Simulation summary

crystal & symmetry & case & theory & remark & result \\
\hline
ScAlO3 & R3c & Cd substituting for Al, 1 in 8 & DFT (LDA) & - & total spin magnetic moment of the cell 1 Bohr magnetons; maximum site-projected spin moment 0.103 Bohr magnetons \\
FeMo$_{2}$(001) surface & Fmmm & 19.3 Å thin film & DFT-PBE & doubtful & surface energy σ 2.91 J m-2 \\
Al$_{5}$GaIn$_{2}$N$_{8}$ & P3m1 & V$_\text{N}^{0}$ center (site 7 of 8), supercell of 48 atoms & DFT-PBE & doubtful & total spin magnetic moment of the cell 0.440 Bohr magnetons; maximum site-projected spin moment 0.013 Bohr magnetons \\
MgO & - & (001) film, about 8 Å thick, with Zn for the outermost Mg & revTPSS & - & CBM depth below vacuum 3.44 eV \\